DFT results

With r2SCAN, we obtain for Cd$_{3}$Cr$_{4}$O$_{6}$F$_{6}$ in I-43m a net magnetic moment μ of 0.63 μB/atom. With PBE, we obtain for α-KBH$_{4}$ in F-43m (-2% uniaxial strain along [110]) a static relative permittivity of 5.2. In the lab, C (diamond, Fd-3m) shows a band gap of 5.47 eV (300 K). With GW (G0W0@PBE), we obtain for lonsdaleite (C) a calculated band-gap energy of 4.46 eV. Calculations on InGaAlN$_{3}$ in Cm (+1% uniaxial strain along [100]) with PBE yield a cell volume per atom of 12.8 Å³ per atom.